Simulation summary

Formula; Symmetry; Theory; Result
inverse perovskite Sc₃AlN; -; WC; density of states within about 0.4 eV of the Fermi level 0.455 states/eV per atom
LiNi₂Ge; Immm; HISS; density of states within about 0.4 eV of the Fermi level 0.396 states/eV per atom
ScZrRuCo; P4mm; HSE06; density of states within about 0.4 eV of the Fermi level 0.311 states/eV per atom
TaNbRu3; Cmcm; optB88-vdW; density of states within about 0.4 eV of the Fermi level 0.752 states/eV per atom
In₄Sn₃Pb; C222; PBEsol; "density of states within about 0.4 eV of the Fermi level 0.494 states/eV per atom; energy of mixing from InSn and InPb in the I41/amd structure 1.872 meV/atom"
SrAgIBr5; P1; r2SCAN; density of states within about 0.4 eV of the Fermi level 0.315 states/eV per atom
RhSi₂; I4/mcm; HSE06; "density of states within about 0.4 eV of the Fermi level 0.249 states/eV per atom; highest zone-centre vibration of the computed cell 459.9 cm⁻¹"
RbK₂WS₄; I-42m; r²SCAN+SOC; density of states within about 0.4 eV of the Fermi level 0.560 states/eV per atom